Mo4S2Te3Se3 [Pm]
functional: HSE06
calculated direct gap E$_g$,dir: 1.480 eV

Mg$_3$ZnIn$_2$P$_2$N$_8$ [P1], fixed Mg$_3$ZnGa$_2$P$_2$N$_8$ cell
functional: r2SCAN
calculated direct gap E$_g$,dir: 2.742 eV

ordered MgS$_{0.25}$Se$_{0.75}$ [Amm2], +1.2% isotropic strain within the (001) plane
functional: HSE06
calculated direct gap E$_g$,dir: 3.593 eV
hole effective mass (harmonic mean over directions): 0.660 mₑ
elastic strain energy: 1.062 meV atom⁻¹
avg. in-plane stress (+ = tension): 0.558 GPa

C$_{12}$H$_{10}$O$_2$ [P2$_1$/c]
functional: HISS
calculated direct gap E$_g$,dir: 3.705 eV

Si$_3$H$_{10}$Cl$_2$N$_2$O$_4$ [P$\bar{1}$]
functional: HSE06+D3(BJ)
remark: doubtful: the cell isn't fully relaxed
calculated direct gap E$_g$,dir: 6.343 eV
hole effective mass (harmonic mean over directions): 3.489 mₑ

CuAl$_3$As$_2$S$_2$ [P$\bar{4}$m2]
functional: DD-RSH-CAM
calculated direct gap E$_g$,dir: 2.570 eV

CsTlCu$_2$Br$_4$ [I222]
functional: HSE06
remark: doubtful: it relaxed to a cell whose proportions differ from the given one's by over 8%
calculated direct gap E$_g$,dir: 4.180 eV

In$_2$SnF$_4$ [I4/mmm], fixed In$_2$PbF$_4$ cell
functional: evGW0@r2SCAN
calculated direct gap E$_g$,dir: 3.546 eV
median optical excitation energy: 5.542 eV

CdAl$_4$As$_2$P$_2$S [Pm]
functional: LDA
calculated direct gap E$_g$,dir: 1.480 eV

LaAlTiO$_5$ [C2/c]
functional: DD-r2SCANH
calculated direct gap E$_g$,dir: 6.160 eV
median optical excitation energy: 11.11 eV

NaNbI$_5$Cl [P1]
functional: M05-2X
calculated direct gap E$_g$,dir: 3.695 eV

Nb$_9$AsO$_{25}$ [P4/n], uniaxial [110] strain of -3%
functional: HSEsol
calculated direct gap E$_g$,dir: 3.818 eV

In$_3$GaAl$_2$As$_6$ [C222]
functional: SCAN0
calculated direct gap E$_g$,dir: 1.866 eV

chalcopyrite CdGeAs2 [I-42d], +1.5% biaxial strain in the (110) plane
functional: LC-ωPBE
calculated direct gap E$_g$,dir: 4.529 eV
observed: unstrained CdGeAs2 (chalcopyrite, I-42d): band gap = 0.53 eV (298 K)

In5GaP6 [P3m1], +2% biaxial strain in the (0001) plane, other dimensions held
functional: r2SCAN
calculated direct gap E$_g$,dir: 0.668 eV

C7H7NO2S4 [P21/c]
functional: HSE06+D3
calculated direct gap E$_g$,dir: 2.243 eV